Computed values

CdHgZn8Se6Te4 (space group C2) by HSE -> energy of mixing from CdZn4Se3Te2 and HgZn4Se3Te2 in the Imm2 structure -0.151 meV/atom